At the HSE03 level, half-Heusler PtSnU shows a density of states within about 0.2 eV of the Fermi level of 1.497 states/eV per atom, a spin polarisation near the Fermi level of 72.05 % and a largest spin moment on one atom of 2.125 μB.

At the DFT (LDA) level, AgNi4Sn (F-43m) shows a density of states within about 0.2 eV of the Fermi level of 1.083 states/eV per atom.